Calculated properties

- methylated a-SiO₂ (SiOCH model) with 2.8 Si-CH₃ and 1.4 OH per nm², reaction O-H* + HfCl4 → O-HfCl3* + HCl, cell footprint 1.45 nm²: r2SCAN+rVV10 (remark: one patch of a glass that a learned potential made; the slab may have a lower form) H-Cl distance at the transition state (a bond that the reaction forms) 1.45 Å, Hf-O distance at the transition state (a bond that the reaction forms) 2.02 Å, O-H distance at the transition state (a bond that the reaction breaks) 1.35 Å, Hf-Cl distance at the transition state (a bond that the reaction breaks) 2.75 Å, lower bound on the transition state's imaginary frequency 437 cm-1, zero-point correction to the transition-state energy (relative to the separated reactants) -0.12 eV
- hydroxylated (001) surface of monoclinic HfO₂, bearing 7.6 bridging OH groups per square nanometre, reaction O-H* + ZnEt2 → O-ZnEt* + C2H6 (first ligand exchange), cell cross-section 1.06 nm² parallel to the surface: ωB97M-V//r2SCAN+rVV10 (remark: r2SCAN+rVV10 missed its lab check on barriers) activation barrier (from the adsorbed state) 0.74 eV, transition-state energy (relative to the separated reactants) -0.48 eV, reverse barrier (from the adsorbed products) 2.00 eV, overall barrier (largest rise from any state to a later one, desorption included) 0.74 eV
- 3C-SiC, Ni interstitial (Niᵢ), neutral, defect concentration 1 × 10²⁰ cm⁻³: PBEsol (partly with r2SCAN force constants) + T-matrix and Boltzmann transport (remark: the same calculation in r2SCAN missed its lab check; may not be converged in the phonon mesh) lattice thermal conductivity at 300 K (free paths limited by boundaries to 20 nm) 30.7 W/(m K), lattice thermal conductivity at 300 K (free paths limited by boundaries to 100 nm) 68.8 W/(m K), lattice thermal conductivity at 300 K (free paths limited by boundaries to 1000 nm) 113 W/(m K)
- ZrCuGe (#62), relaxed using the r2SCAN functional, b the shortest axis and c the longest: r2SCAN + Boltzmann transport with a constant mean free path (remark: not checked against measurements) transverse orbital magnetoresistance Δρ/ρ (averaged over three axes, with field times mean free path at 100 T nm) 1.7 %, transverse orbital magnetoresistance Δρ/ρ (averaged over three axes, with field times mean free path at 1000 T nm) 45 %, longitudinal orbital magnetoresistance Δρ/ρ (averaged over three axes, with field times mean free path at 100 T nm) 1.0 %, longitudinal orbital magnetoresistance Δρ/ρ (averaged over three axes, with field times mean free path at 1000 T nm) 27 %
- Ir(111) surface with a 1/4 ML (2×2) oxygen overlayer in fcc hollow sites, C atom (bonded to O and S, and to Ir of the surface) of intact adsorbed COS, θ = 0.98 nm⁻²: PBEsol ΔSCF on r2SCAN+rVV10 geometries (remark: not checked against measurements; at best metastable, as a reacted form is lower) core-level C 1s binding-energy shift (relative to C bonded to O and S in gaseous COS, after adding the adsorbate-free surface's work function) -3.81 eV
- holes self-trapped as a peroxide in the +2 charge state in amorphous gallium zinc oxide (Ga:Zn atomic ratio 1:2), in a few-Å radius around an O site at the VB edge, original nearest neighbors Zn 1.86 Å, Zn 1.87 Å, Zn 1.87 Å: r2SCAN (remark: a learned potential made the glass; not checked against measurements, and a related check on crystals missed; one site in one model; the holes would rather be in the valence band) transition level below conduction band (+2/0) 2.15 eV, transition level above valence band (+2/0) -0.82 eV
- the aqueous conversion of [CoCl4(H2O)2]⁻ (octahedral, singlet) to [CoCl4]⁻ (tetrahedral, quintet), balanced by liquid water: PBE0-D3(BJ)/SMD//B3LYP-D4 with no outer waters (remark: not checked against measurements; a closed shell was kept, though an open one is lower; a structure keeps a stray imaginary mode) standard Gibbs energy change at 25 °C -79.3 kJ/mol
- amorphous Al₂O₃ with 7.2 OH/nm², reaction OH* + imidazole → N2C3H3* + H2O, cell footprint 1.11 nm²: r2SCAN+rVV10 (remark: one patch of a glass that a learned potential made; other bonds change too; the slab has a lower form) Bader charge of the reacting O atom at the transition state -1.30 e, Bader charge of the reacting N atom at the transition state -1.40 e, Bader charge of the reacting H atom at the transition state 0.60 e
- amorphous In-Zn oxide (In:Zn = 1:2), O atom (bonded to 3 In and 1 Zn; 2.69 Å from the defect) at an O vacancy holding one H (charge -1; as H on metal; the missing O was bonded to 1 In and 2 Zn; nearest metals Zn at 1.8 Å, Zn at 2.0 Å, In at 2.2 Å, In at 3.2 Å and Zn at 3.3 Å): HSE06 on r2SCAN geometries (remark: such values missed their lab check; a learned potential made the glass; it may ionize in a larger cell; metals trap two of the electrons, and in HSE06 such forms are almost never as stable as charge +1) quadrupole coupling C_Q of ¹⁷O 2.97 MHz
- gaseous W(CF3)Cl5, name: pentachloro(trifluoromethyl)tungsten: ωB97M-V//ωB97X-D3(BJ) (remark: not checked against measurements) vertical ionization energy 10.53 eV, adiabatic ionization energy 9.35 eV, vertical electron affinity 3.98 eV
- an isolated pair of neutral Au and Bi atoms, lowest electronic state found, relative to the separate atoms: scalar-relativistic ωB97M-V (remark: not checked against measurements; lacks spin-orbit coupling, which matters here) interaction energy (1.2 Å apart) 172.5 eV, interaction energy (1.3 Å apart) 112.8 eV, interaction energy (1.4 Å apart) 73.00 eV, interaction energy (1.5 Å apart) 46.65 eV, interaction energy (1.6 Å apart) 29.43 eV, interaction energy (1.8 Å apart) 10.73 eV
- hexagonal PtPb, single-crystalline, (101̄1) top surface, in-plane current with I ⟂ [1̄21̄0], specularity parameter p = 0 at all surfaces: r2SCAN + a Boltzmann size-effect model (remark: not checked against measurements; its bulk resistivity comes from a calculation that missed its lab check) thin-film resistivity at 295 K (5 nm thick) 37.3 μΩ cm, thin-film resistivity at 295 K (10 nm thick) 29.9 μΩ cm, thin-film resistivity at 295 K (20 nm thick) 26.2 μΩ cm
- sinoite (Si₂N₂O), defect pair of C at the N position and a vacancy on the O sublattice (C(N)–V(O)), charge +2, spin 1/2, about C1 symmetry, nucleus: Si with 1 O at 1.62 Å and 3 N at 1.71 to 1.74 Å, 4.46 Å from the atom with the most spin: r2SCAN on HSE06 geometries (remark: the isotropic part lacks core polarization) isotropic ²⁹Si hyperfine coupling a -6.08 MHz, axial ²⁹Si hyperfine coupling b (A∥ = a + 2b) -0.83 MHz
- HfCo2Si2 (I4/mmm), averaged over orientations, single crystal with fully diffuse surfaces: r2SCAN + a Boltzmann size-effect model (remark: not checked against measurements; its bulk resistivity comes from a calculation that missed its lab check) thin-film resistivity at 295 K (5 nm thick) 28.6 μΩ cm, thin-film resistivity at 295 K (10 nm thick) 21.6 μΩ cm, thin-film resistivity at 295 K (20 nm thick) 17.9 μΩ cm, thin-film resistivity at 295 K (50 nm thick) 15.6 μΩ cm
- O-site N dopant in amorphous InGaZnO (In/Ga/Zn = 2/1/3), first shell of the O site before the defect is introduced: Ga at 1.89 Å, In at 2.09 and 2.19 Å: HSE06 (remark: a learned potential made the glass; not checked against measurements, and a related check on crystals missed; a single hole may be bound too weakly; one site in one model; may include the glass's own relaxation) effective correlation energy U 0.02 eV
- *CH₃CH(CH₃)NCCH → *CH₃C(CH₃)NCCH + *H on the Co/Si-terminated CoSi(100) facet: harmonic transition-state theory on RPBE//rev-vdW-DF2 log10 of the forward rate constant in s⁻¹ (200 °C) 1.5, log10 of the forward rate constant in s⁻¹ (300 °C) 3.5, log10 of the forward rate constant in s⁻¹ (400 °C) 4.9, log10 of the backward rate constant in s⁻¹ (300 °C, per site at unit coverages) 7.5
- the reaction MoO(NH2)Cl4* + H* → MoO(NH2)Cl3* + HCl* on Mo/N-terminated β-Mo2N(001): optB88-vdW//rev-vdW-DF2 (remark: this method puts whole depositions too far uphill) reaction energy (each species adsorbed separately) -0.55 eV
- amorphous Ga2O3, O atom (bonded to 3 Ga; 3.18 Å from the defect) at interstitial H (charge +1; as a hydroxyl; nearest metals Ga at 2.4 Å, Ga at 2.5 Å, Ga at 2.8 Å, Ga at 3.3 Å and Ga at 3.3 Å): HSE06 on r2SCAN geometries (remark: such values missed their lab check; a learned potential made the glass; includes a lasting rearrangement of the glass) quadrupole coupling C_Q of ¹⁷O 5.77 MHz
- amorphous In-Ga-Zn oxide (In:Ga:Zn = 5:1:3), In atom (bonded to 5 O; 3.59 Å from the defect) at an O vacancy holding two H (charge +2; as one H on metal and a hydroxyl; the missing O was bonded to 3 In and 1 Zn; nearest metals In at 2.0 Å, In at 2.5 Å, In at 2.6 Å, Zn at 2.6 Å and In at 3.6 Å): r2SCAN (remark: such values missed their lab check, which had only other elements; a learned potential made the glass; the sign means little, as η is near 1) quadrupole coupling C_Q of ¹¹⁵In 187 MHz, field-gradient asymmetry η 0.90
- In₂S₃ monolayer (α-In₂Se₃ prototype), uniform polarization reversal at fixed lattice: r2SCAN+rVV10 (remark: not checked against measurements) switching barrier 24.60 meV per 5-atom cell
- 3C-SiC (F-43m) with Bi on 3.7% of the C sites (1.8×10²¹ cm⁻³), periodic array of neutral dopants, at the undoped r2SCAN lattice, no spin-orbit coupling: HSE06 on r2SCAN geometries (remark: not checked against measurements) Fermi level above the conduction band edge (undoped host with as many electrons in rigid bands) 0.728 eV, density of states at the Fermi level (undoped host with as many electrons in rigid bands) 4.2e+21 per eV per cm³
- c-Si, defect pair of In at a substitutional site and Sn at a substitutional site (In(Si)–Sn(Si)), q = 0, S = 1/2, approximately C_3v symmetry: PBEsol on HSE06 geometries net spin on all the In atoms 0.10 electrons, net spin on all the Si atoms 0.72 electrons, net spin on all the Sn atoms 0.17 electrons
- zinc-blende BP (#216), W interstitial (Wᵢ): r2SCAN with HSE06 band edges (remark: a lower state may be missing; spin-orbit coupling matters here, and is left out; less sure for a partly filled d or f shell) transition level above valence band (+2/+1) 0.35 eV, transition level below conduction band (+2/+1) 1.61 eV, transition level above valence band (+1/0) 0.80 eV, transition level below conduction band (+1/0) 1.16 eV
- Al_Si at the (011) twin boundary of MnP-type NiSi, 1 solute atom per 0.66 nm²: PBEsol (remark: not checked against measurements) Rice-Wang change in the work of separation per solute atom (negative if embrittling) (solute at its most stable site on either fracture surface) -0.06 eV